According to PBEsol on HSE06 geometries, Nb on Hf's site next to Sc on Hf's site in monoclinic HfO2 (space group P21/c) (charge +1, spin 1/2, about C1 symmetry, nucleus: Hf with 7 O at 2.05 to 2.23 Å, 2.23 Å from the atom with the most spin) (remark: the isotropic part lacks core polarization) has an isotropic ¹⁷⁷Hf hyperfine coupling a of -11.6 MHz and an axial ¹⁷⁷Hf hyperfine coupling b (A∥ = a + 2b) of -0.29 MHz.